Compound	Case	Functional	Mean nearest-neighbour distance [Å]	Film thickness t from the outermost nuclear positions [Å]	Minimum atomic pair distance r_min [Å]
antiferrodistortive SrTiO₃	(100) face, 5.5 Å film	GGA-PBEsol	1.960	4.662	1.772
α-Zr	(0001) face, 12.9 Å film	GGA-PBE	3.083	10.10	3.047